Computed values

formula & symmetry & system & theory & result \\
\hline
La₃Rh₂In₃ & P31m, trigonal & neutral La_In, supercell size: 24 atoms & r2SCAN & density of states within about 0.4 eV of the Fermi level 0.700 states/eV per atom \\
InSbTe2S & Cm & - & rVV10 & calculated band gap 0.00 eV \\